Ga3ZnCo4 (space group R-3m)
functional: HSE03
calculated VBM–CBM gap: 0.00 eV

Zr4ZnSnC2 (space group P-6m2)
functional: GGA-PBEsol
mean atomic volume: 17.1 Å^3/atom

In2Al3Y3N8 (space group P2/m)
functional: r²SCAN
mean atomic volume: 12.2 Å^3/atom

Hf2W2C3 (space group C2/m)
functional: MACE-MPA-0 (machine-learned potential)
remark: without LO-TO splitting
ω_max(Γ): 666 1/cm